Computed values

Task: estimate the r2SCAN meta-GGA result for the Se_Zn^0 defect (site 2 of 3) in CdZn5S5Se (space group R3) (24-atom cell, from the pure elements).
Answer: defect formation energy 3.9 eV

Q: What does r2SCAN meta-GGA give for ordered Ba2.5Ca0.5Mg2 (space group P4/mmm)?
A: The lattice constant a is 4.396 Å, the lattice constant c is 23.05 Å, the density is 3.071 g/cm³, the mean distance to the nearest neighbour is 3.822 Å and the shortest distance between two atoms is 3.757 Å.

Q: What does WC give for YAgCuIn (110) (space group F-43m) (4.8 Å film)?
A: The work function is 3.3 eV.

Task: estimate the vdW-DF3-opt1 result for Sr2CuO3 (space group Immm).
Answer: density of states within about 0.4 eV of the Fermi level 0.127 states/eV per atom

Q: What does BEEF-vdW give for Bi2InSbTe6 (010) (space group Imm2) (12.7 Å film) (remark: doubtful: the cells may differ in a second way, such as a distortion that only some of them made, so their differences needn't come from the stated change)?
A: The work function is 4.5 eV.

Task: estimate the r2SCAN+SOC result for the Nb_W defect in WMn2Si (space group Fm-3m) (1 in 8) (remark: doubtful: it includes the strain energy of another functional's geometry).
Answer: substitution energy -0.4 eV

Task: estimate the r2SCAN meta-GGA result for the (0001) surface of ScPd2In2 (space group P-3m1) (5.5 Å film).
Answer: mean distance to the nearest neighbour 2.789 Å, distance between the film's outermost nuclei 3.709 Å and shortest distance between two atoms 2.785 Å

Q: What does r2SCAN meta-GGA give for the (010) surface of Cs2Zn2STe2 (space group C2/m) (11.0 Å film)?
A: The electron affinity is 2.1 eV.

Q: What does DFT-LDA give for a sheet of ordered GaSe0.5S0.5 (space group R3m) (3 layers) (remark: doubtful)?
A: The ionization potential is 6.0 eV.

Task: estimate the HSE06 hybrid DFT result for ScCo2ZnGe2 (11-20) (space group P-3m1) (4.0 Å film).
Answer: calculated band gap 0.0 eV

Task: estimate the DFT (PBEsol) result for ZrTiWSi2 (space group Cmmm).
Answer: density of states within about 0.4 eV of the Fermi level 0.427 states/eV per atom, shear modulus (Hill average) 121.6 GPa, Young's modulus (Hill average) 299.6 GPa, highest zone-centre vibration of the computed cell 508.4 cm⁻¹, energy of mixing from Ti2WSi2 and Zr2WSi2 in the P4/mbm structure 25.03 meV/atom and Poisson's ratio (Hill average) 0.232

Q: What does DFT-LDA give for the Sb_Sn defect (site 1 of 2) in Mg3Sn2ZnO6 (space group Pm) (1 in 4) (remark: doubtful: it includes the strain energy of another functional's geometry)?
A: The substitution energy is 1.5 eV.

Task: estimate the PBEsol+U+SOC result for the Co_Mg defect in wurtzite MgTe (1 in 24).
Answer: calculated widest gap near the Fermi level 1.332 eV and calculated gap between filled and empty levels 1.332 eV
In the lab, undoped MgTe (β, wurtzite, P63mc) shows a band gap of 3.49 eV (direct).

Q: What does DFT-LDA give for Y2Ga2Se (11-20) (space group R-3m) (8.2 Å film)?
A: The work function is 3.9 eV.

Task: estimate the DFT (PBEsol) result for FeIr4Rh3 (space group C2/m).
Answer: net moment 0.3 μB per atom

Task: estimate the PET-MAD-S 1.6 (machine-learned potential) result for the (010) surface of Rh2CuAl8 (space group C2/m) (20.4 Å film).
Answer: surface energy 1.2 J/m²